Simulation summary

| crystal | case | functional | remark | spin-up minus spin-down s-electron count in the atomic PAW sphere [electrons] | spin-up minus spin-down p occupancy of the atom's PAW sphere [electrons] | d-orbital spin population in the atom's PAW sphere [electrons] |
|---|---|---|---|---|---|---|
| InGaZnO<sub>4</sub> quenched into the amorphous state at 270 K ps⁻¹ | In atom (neighbours O at 2.02, 2.04, 2.24, 2.26 and 2.37 Å; nearest metal Ga at 2.91 Å; 2.26 Å from the defect) at an O vacancy (charge +1; the missing O was bonded to 2 In and 2 Zn; nearest metals Zn at 1.9 Å, In at 2.2 Å, In at 2.3 Å, Zn at 2.5 Å and Zn at 3.2 Å) | HSE06 on r2SCAN geometries | a learned potential made the glass; this form is never the stable one in HSE06 | 0.012 | 0.010 | 0.007 |